Calculated properties

At the MS2 level, tetragonal Li2NbSe2 (#115) (100% unlike-species pairs, P-4m2 ordering) (remark: doubtful: it includes the strain energy of another functional's geometry) shows an energy relative to the P-4m2 ordering with 67% unlike pairs of -5.151 meV per atom.